Formula	Space group	System	Method	Atomic volume [Å^3/atom]
Fe3Co	Cmmm	-1.5% uniaxial strain along [010]	PBE	11.4